Computed values

* CrLi<sub>8</sub> in I4/mmm, using the CrAu<sub>8</sub> cell parameters: r2SCAN computed VBM–CBM gap 0.00 eV
* In4BAs5 in I-4: HSE06 computed VBM–CBM gap 0.85 eV
* TaPt3 in Fmmm: WC computed VBM–CBM gap 0.00 eV
* Sr<sub>2</sub>Se<sub>3</sub> in I4<sub>1</sub>md, at 1 GPa: r2SCAN computed VBM–CBM gap 0.64 eV